DFT results

Crystal & Space group & Method & Remark & Result \\
\hline
rhombohedral Ag2MnCrSe4 & #160 & r2SCAN & the magnetic order is undecided & largest atomic magnetic moment 3.95 μB; μ0M 0.47 T; abs(P(EF)) 100 %; ferromagnetic stabilization energy relative to the lowest competing magnetic order 1 meV per magnetic atom \\
orthorhombic CaYGaO4 & #62 & HSE06 & - & computed energy band gap 5.65 eV \\